DFT-LDA gives SnSiGe2 [P-4m2] a volume of 24 Å³ per atom. PET-OMAD-S (machine-learned potential) predicts that B₂PN [R3m, #160] has a bulk modulus K of 219 GPa. PET-OMAD-S (machine-learned potential) predicts that LaZnGe [P4/nmm, #129] has a volume of 23 Å³ per atom. PET-OMat-S (machine-learned potential) gives Ba₂AgCuP₂ [P6̄m2, #187] an elastic constant C44 of 30.09 GPa, a Poisson's ratio (Voigt–Reuss–Hill average) of 0.253, a v_L (polycrystal) of 4.143 km s⁻¹, a polycrystalline shear wave velocity of 2.382 km s⁻¹ and a Debye temperature from elastic constants of 268.2 K.